[r2SCAN meta-GGA] HgZn5Se6 (space group Pm, monoclinic), biaxial ε_∥ = -1%, (001) plane: lattice parameter a = 6.977 Å, unit cell dimension b = 4.018 Å, length of lattice vector c = 10.04 Å, D_calc = 5.905 g/cm3, mean nearest-neighbour distance = 2.458 Å, shortest bond length from Hg to its first coordination sphere = 2.621 Å
[DFT (PBEsol)] SnSiO4 (space group Cmmm, orthorhombic), at 3 gigapascals: lattice parameter a = 6.246 Å, unit cell dimension b = 6.401 Å, length of lattice vector c = 2.946 Å, D_calc = 5.944 g/cm3, mean nearest-neighbour distance = 1.829 Å, average distance from the Sn site to its 6 nearest neighbors = 2.033 Å
[DFT (PBEsol)] Sc4InAl2GaN8 (space group P2/m, monoclinic): lattice parameter a = 5.380 Å, unit cell dimension b = 3.085 Å, length of lattice vector c = 10.26 Å, D_calc = 5.246 g/cm3, mean nearest-neighbour distance = 2.144 Å, conventional unit cell angle β = 99.73 deg
[DFT (PBEsol)] tetragonal lead titanate (space group P4mm, tetragonal): lattice parameter a = 3.875 Å, D_calc = 7.997 g/cm3, mean nearest-neighbour distance = 1.999 Å, shortest interatomic distance involving Pb = 2.509 Å [experimental value: a = 3.898, c = 4.151 Å (macedonite), density = 7.94 g/cm³]
[DFT (PBE)] Ni2InSb (space group Immm, orthorhombic): lattice parameter a = 4.426 Å, unit cell dimension b = 4.697 Å, length of lattice vector c = 6.352 Å, D_calc = 8.902 g/cm3, mean nearest-neighbour distance = 2.716 Å, shortest bond length from Ni to its first coordination sphere = 2.707 Å
[r2SCAN meta-GGA] AgCuAl3 (space group Cm, monoclinic), uniaxially strained by +1.6% along [100]: lattice parameter a = 8.946 Å, unit cell dimension b = 2.868 Å, length of lattice vector c = 6.888 Å, D_calc = 5.505 g/cm3, mean nearest-neighbour distance = 2.645 Å, shortest bond length from Cu to its first coordination sphere = 2.610 Å
[DFT (PBEsol)] H2CdGeO4 (space group Pm, monoclinic), biaxial ε_∥ = -2%, (001) plane: lattice parameter a = 4.483 Å, unit cell dimension b = 2.980 Å, length of lattice vector c = 5.218 Å, D_calc = 5.983 g/cm3, mean nearest-neighbour distance = 1.395 Å, shortest bond length from H to its first coordination sphere = 1.088 Å
[DFT (PBE)] FeNi5O6 (space group C2/m, monoclinic), biaxial ε_∥ = +1%, (001) plane (remark: not the ground state): lattice parameter a = 15.73 Å, unit cell dimension b = 3.027 Å, length of lattice vector c = 5.149 Å, D_calc = 6.386 g/cm3, mean nearest-neighbour distance = 2.099 Å, shortest bond length from Fe to its first coordination sphere = 2.077 Å
[DFT (PBE)] hcp Co (space group P63/mmc), +1.6% biaxial strain in the (0001) plane: lattice parameter a = 2.531 Å, length of lattice vector c = 3.997 Å, D_calc = 8.824 g/cm3, mean nearest-neighbour distance = 2.476 Å, shortest bond length from Co to its first coordination sphere = 2.476 Å, longest Co bond length in the first coordination shell = 2.531 Å [experimental value: unstrained Co (hcp, P63/mmc): a = 2.51 Å (298 K); unstrained Co (ε, hexagonal, P63/mmc): density = 8.85 g/cm³]
[DFT (PBE)] Ga4PAsSb2 (space group Cm, monoclinic), biaxial ε_∥ = -3%, (001) plane: lattice parameter a = 13.43 Å, unit cell dimension b = 4.064 Å, length of lattice vector c = 7.384 Å, D_calc = 5.240 g/cm3, mean nearest-neighbour distance = 2.462 Å, shortest bond length from P to its first coordination sphere = 2.363 Å
[DFT (PBEsol)] PtCu4Al2 (space group R3m), -1.6% uniaxial strain along [0001]: lattice parameter a = 2.717 Å, length of lattice vector c = 42.95 Å, D_calc = 9.130 g/cm3, mean nearest-neighbour distance = 2.516 Å, shortest bond length from Pt to its first coordination sphere = 2.622 Å, longest Pt bond length in the first coordination shell = 2.717 Å
[DFT (PBE)] NbW3CN3 (space group Cm): lattice parameter a = 5.725 Å, unit cell dimension b = 5.822 Å, length of lattice vector c = 5.799 Å, D_calc = 13.79 g/cm3, mean nearest-neighbour distance = 2.193 Å, conventional unit cell angle β = 119.5 deg